UBi2O6 (space group Immm) / r2SCAN / theoretical density: 10.17 g/cm3 / energy relative to competing phases: 51 meV/atom / cohesion energy: 5.19 eV per atom
Zn3Sb2P4 (space group Pna21) / r²SCAN+rVV10 / mean atomic volume: 22.7 Å3/atom
LiCaCuGeSe4 (space group I-4), (101) surface / r2SCAN / surface energy γ: 0.36 J m-2
Tc2TaZr2C3 (space group I4/mmm) / r2SCAN / formation energy from the elements: -0.70 eV per atom
TaGe9 (space group I-4) / r2SCAN / maximum local magnetic moment: 0.48 Bohr magnetons / magnetic polarization J: 0.05 T / absolute spin polarisation at the Fermi level: 93 % / min(E_non-FM) − EFM: 5 meV per magnetic atom
CsCeBO6C (space group Cc) / r²SCAN+rVV10 / mean atomic volume: 14.4 Å3/atom
Rh6Mg5Sb (space group Immm) / r2SCAN / shear elastic modulus: 81 GPa / Young's modulus: 203 GPa
Bi3Cs4O2F15 (space group Pmm2) / r2SCAN / mean atomic volume: 26.3 Å3/atom
VInO3 (space group Pnma) / r²SCAN+U / theoretical density: 6.54 g/cm3 / energy relative to competing phases: 56 meV/atom
Mo2TiSi (space group P42/mmc) / r2SCAN / theoretical density: 7.58 g/cm3 / energy relative to competing phases: 40 meV/atom / cohesion energy: 5.61 eV per atom / DOS at EF: 0.53 per eV per atom
MnPt2 (space group I4/mmm) / r2SCAN / maximum local magnetic moment: 3.93 Bohr magnetons / magnetic polarization J: 0.00 T / absolute spin polarisation at the Fermi level: 0.00 % / min(E_non-FM) − EFM: -152 meV per magnetic atom
FeMnTe2 (space group Pmma) / r²SCAN+rVV10 / magnetization M: 0.00 μB/atom
Sn3Au2Mn (space group P3m1) / r2SCAN / maximum local magnetic moment: 4.27 Bohr magnetons / magnetic polarization J: 0.34 T / absolute spin polarisation at the Fermi level: 15 %
ScSrO (space group P-1) / r2SCAN (remark: the magnetic order is undecided) / maximum local magnetic moment: 0.09 Bohr magnetons / magnetic polarization J: 0.01 T / absolute spin polarisation at the Fermi level: 1 %
BeHgSe2 (space group Pca21) / r²SCAN+rVV10 / computed band gap: 1.44 eV
Zr3CsF13 (space group R-3m) / r²SCAN+rVV10 / theoretical density: 3.72 g/cm3 / energy relative to competing phases: 47 meV/atom / cohesion energy: 5.74 eV per atom
SnRaF6 (space group F-43m) / r2SCAN / bulk modulus K: 25 GPa
LiAlH4 (space group P21/c) / HSE06 / computed band gap: 4.70 eV
TaTiN (space group P3m1) / r2SCAN / magnetization M: 0.00 μB/atom
TiTaC2 (space group R-3m) / r2SCAN / theoretical density: 9.86 g/cm3 / energy relative to competing phases: 10 meV/atom / cohesion energy: 7.86 eV per atom / DOS at EF: 0.28 per eV per atom
BiInTe2 (space group R-3m) / r²SCAN+rVV10 / theoretical density: 7.33 g/cm3 / energy relative to competing phases: 46 meV/atom / cohesion energy: 2.84 eV per atom
Fe4Nb3ZrSb4 (space group P-43m), double counting: fixed, bands: r2scan, kelvin: 600 / r²SCAN+DMFT at 600 K with a fixed double counting / magnetic-ion contribution to the states at the poorer edge of the DMFT gap (0 if there is no gap or a wide band sets it): 0.00 %
(1 0 0)-oriented MoOCl2 surface (space group C2/m) / r²SCAN+rVV10 / surface energy γ: 0.13 J m-2
TiMnGe (space group P-62m), j: 0.7, double counting: fixed, kelvin: 600 / PBEsol+DMFT at 600 K with J = 0.7 eV and a fixed double counting, paramagnetic / charge gap of the paramagnetic DMFT solution: 0.0 eV / DFT+DMFT mass enhancement factor: 3.00 / electronic specific heat coefficient γ per formula unit from dynamical mean-field theory: 22.2 mJ/(mol K²) / DMFT long-time local moment along one axis in the paramagnetic state, maximum over sites: 1.70 Bohr magnetons / maximum root-mean-square z component of the instantaneous local moment in DMFT: 2.56 Bohr magnetons